Task: estimate the TASK result for oxygen vacancy near the a-ZrO2/a-Al2O3 interface (z = 1.9 Å into amorphous Al2O3, with z = 0 at interface 1) (remark: one site in one model; one charge is only metastable; includes a wider rearrangement of the stack; a lower structure may be missing; the same calculation in HSE06 missed its lab check).
Answer: transition level above valence band of amorphous ZrO2 (+2/+1) 4.74 eV